DFT results

BaScPd<sub>2</sub>Ga<sub>2</sub> [P-3m1, #164], lattice fixed to that of BaYPd<sub>2</sub>Ga<sub>2</sub> by DFT (r2SCAN) → density of states within about 0.2 eV of the Fermi energy 0.793 states/eV per atom, Drude ħω_p (rms average over x, y and z) 3.733 eV, ħω_p,ab 4.418 eV, direction-averaged ρλ 16.48 10⁻¹⁶ Ω m², resistivity–mean free path product in the basal plane 12.25 10⁻¹⁶ Ω m², ρ × λ parallel to the c axis 53.25 10⁻¹⁶ Ω m²
InGa<sub>3</sub>AsSb<sub>3</sub> [R3m, #160], (0001) in-plane biaxial strain of -4.5% by DFT (r2SCAN) → density of states within about 0.2 eV of the Fermi energy 0.063 states/eV per atom, E<sub>strain</sub> 46.31 meV/atom, average in-plane stress (tensile positive) -6.086 GPa
ZrVNb2N4 [Pmm2] by vdW-DF3-opt1 → density of states within about 0.2 eV of the Fermi energy 0.462 states/eV per atom
TiVTa2C4 [P2/m] by HSEsol → density of states within about 0.2 eV of the Fermi energy 0.302 states/eV per atom
Ti3TaIn2 [P4/mmm], at 10 GPa by DFT (r2SCAN) → density of states within about 0.2 eV of the Fermi energy 0.587 states/eV per atom
IrRhZnSn [F-43m] by hybrid DFT (HSE06) → density of states within about 0.2 eV of the Fermi energy 0.353 states/eV per atom, average v<sub>F</sub> 5.190 10⁵ m/s
TiN by DFT (PBEsol) → density of states within about 0.2 eV of the Fermi energy 0.401 states/eV per atom, average v<sub>F</sub> 7.327 10⁵ m/s, Voigt–Reuss–Hill shear modulus 199.4 GPa, E<sub>Hill</sub> 489.9 GPa, elastic stiffness coefficient c<sub>11</sub> 640.2 GPa, elastic stiffness coefficient c<sub>12</sub> 131.1 GPa; vs experimental value: shear modulus 210 GPa (polycrystal, 298 K), Young's modulus 440 GPa, C11 625 GPa (cubic), C12 165 GPa (cubic)
SrPtBi2 [Cmmm] by DFT (r2SCAN) → density of states within about 0.2 eV of the Fermi energy 0.179 states/eV per atom, Voigt–Reuss–Hill shear modulus 16.99 GPa, E<sub>Hill</sub> 46.05 GPa, Poisson's ratio (Hill) 0.355, aggregate compressional wave velocity V<sub>P</sub> 2.785 km/s, transverse wave speed c<sub>T</sub> in a polycrystalline solid 1.321 km/s
MgPt6Pd [Fm-3m] by DFT-LDA (remark: doubtful) → density of states within about 0.2 eV of the Fermi energy 0.974 states/eV per atom
Ti3Ru [Immm], +2% biaxial strain in the (001) plane, other dimensions held by DFT (r2SCAN) → density of states within about 0.2 eV of the Fermi energy 1.028 states/eV per atom, average v<sub>F</sub> 2.621 10⁵ m/s, E<sub>strain</sub> 13.77 meV/atom, average in-plane stress (tensile positive) 6.654 GPa
MgY3C [Pm-3m], +3% uniaxial strain along [110] by DFT (PBEsol) → density of states within about 0.2 eV of the Fermi energy 1.330 states/eV per atom, E<sub>strain</sub> 5.299 meV/atom, σ (uniaxial, tension positive) 2.639 GPa
Hf<sub>3</sub>Sn [P6<sub>3</sub>/mmc, #194] by r2SCAN+SOC → density of states within about 0.2 eV of the Fermi energy 0.722 states/eV per atom
Ge<sub>3</sub>SnTe<sub>4</sub> [I-42m, #121] by rVV10 → density of states within about 0.2 eV of the Fermi energy 0.458 states/eV per atom
PtPd<sub>2</sub>Cu [P4/mmm, #123] by r2SCAN+rVV10 → density of states within about 0.2 eV of the Fermi energy 0.883 states/eV per atom, average v<sub>F</sub> 4.124 10⁵ m/s
NiAs-type AuSn, (0001) in-plane biaxial strain of +1.2% by TASK → density of states within about 0.2 eV of the Fermi energy 0.294 states/eV per atom, average v<sub>F</sub> 13.03 10⁵ m/s
Rh<sub>2</sub>ZnGe [Fm-3m, #225] by DFT (r2SCAN) → density of states within about 0.2 eV of the Fermi energy 0.469 states/eV per atom, average v<sub>F</sub> 4.244 10⁵ m/s, Drude ħω_p (rms average over x, y and z) 5.142 eV, direction-averaged ρλ 13.85 10⁻¹⁶ Ω m²
PtPdSe4 [C2/m], +1.5% biaxial strain in the (100) plane by rVV10 → density of states within about 0.2 eV of the Fermi energy 0.375 states/eV per atom, E<sub>strain</sub> 4.168 meV/atom, average in-plane stress (tensile positive) 2.093 GPa
InAlGe<sub>2</sub> [P4/mmm, #123], lattice fixed to that of InAlSn<sub>2</sub> by DFT (PBEsol) → density of states within about 0.2 eV of the Fermi energy 0.430 states/eV per atom, average v<sub>F</sub> 9.469 10⁵ m/s
TiW [P21/m] by hybrid DFT (HSE06) → density of states within about 0.2 eV of the Fermi energy 0.811 states/eV per atom, average v<sub>F</sub> 4.022 10⁵ m/s
Hf<sub>3</sub>RuIn<sub>2</sub> [P4/mmm, #123] by HISS+SOC → density of states within about 0.2 eV of the Fermi energy 0.488 states/eV per atom
CaNi3Zn2 [P6/mmm] by TASK → density of states within about 0.2 eV of the Fermi energy 0.509 states/eV per atom
InTi<sub>2</sub>C [R3m, #160] by rev-vdW-DF2 → density of states within about 0.2 eV of the Fermi energy 0.335 states/eV per atom, average v<sub>F</sub> 4.152 10⁵ m/s
Ca<sub>3</sub>InO [Pm-3m, #221] by DFT-LDA → density of states within about 0.2 eV of the Fermi energy 0.742 states/eV per atom
La<sub>2</sub>InCuSi<sub>2</sub> [P-6m2, #187] by HSEsol+SOC → density of states within about 0.2 eV of the Fermi energy 0.458 states/eV per atom
Nb<sub>4</sub>Ru<sub>3</sub>Mo<sub>2</sub> [P-3m1, #164] by LAK (remark: doubtful: the average over energy may be far from the value at the Fermi level itself, and can even change the other way) → density of states within about 0.2 eV of the Fermi energy 0.814 states/eV per atom
CaLaPdZn<sub>2</sub> [Imm2, #44] by hybrid DFT (HSE06) → density of states within about 0.2 eV of the Fermi energy 0.613 states/eV per atom, Voigt–Reuss–Hill shear modulus 19.31 GPa, E<sub>Hill</sub> 51.69 GPa, Poisson's ratio (Hill) 0.339, aggregate compressional wave velocity V<sub>P</sub> 3.637 km/s, transverse wave speed c<sub>T</sub> in a polycrystalline solid 1.797 km/s
Ca2HfZrSb4 [P2/m] by DFT (r2SCAN) → density of states within about 0.2 eV of the Fermi energy 0.171 states/eV per atom
Ti2PdSb3 [P-4m2] by DFT (r2SCAN) → density of states within about 0.2 eV of the Fermi energy 0.631 states/eV per atom
In<sub>2</sub>Al<sub>2</sub>N<sub>3</sub>As [Pm, #6], -3% (001) biaxial strain, out-of-plane dimension fixed by hybrid DFT (HSE06) → density of states within about 0.2 eV of the Fermi energy 0.082 states/eV per atom, E<sub>strain</sub> 27.18 meV/atom, average in-plane stress (tensile positive) -10.15 GPa
TiNiSi<sub>2</sub> [Pmn2<sub>1</sub>, #31] by DFT (PBEsol) → density of states within about 0.2 eV of the Fermi energy 0.369 states/eV per atom
ScAgPtZn [F-43m] by MS1 → density of states within about 0.2 eV of the Fermi energy 0.449 states/eV per atom, average v<sub>F</sub> 7.131 10⁵ m/s
tetragonal MoO<sub>2</sub> by LDA+U → density of states within about 0.2 eV of the Fermi energy 0.053 states/eV per atom, spin polarization near E<sub>F</sub> 100 %, largest on-site spin moment 1.991 μ_B